Calculated properties

At the r2SCAN meta-GGA level, an orthorhombic Ga$_2$Ta$_3$Zr(110) slab (Fmm2) (8.9-Å-thick slab) shows a vacuum work function of 4.01 eV.
At the rVV10 level, a nanosheet of hexagonal ditungsten trinitride (P6$_3$/mmc) (thickness of 2 layers) shows a vacuum work function of 7.08 eV.
According to DFT (PBEsol), the Ga$_\text{La}^{0}$ defect in tetragonal As$_3$GaLa$_2$Pd$_4$ (P$\bar{4}$m2) (simulation box of 30 atoms) has a density of states N(E) averaged over approximately E$_F$ ± 0.4 eV of 0.499 states/eV per atom.
At the HSE06 hybrid DFT level, orthorhombic Ir$_5$Ta$_3$ (Pbam) (remark: doubtful: it includes the strain energy of another functional's geometry) shows an enthalpy of formation of -0.75 eV/atom.